Computed values

- MgBiO$_3$ (R3): rev-vdW-DF2 (remark: doubtful: it includes the strain energy of another functional's geometry) formation energy -1.84 eV per atom
- NaAlSe$_2$ (I$\bar{4}$2d), (110) face, 7.0 Å film: hybrid DFT (HSE06) electron affinity 2.51 eV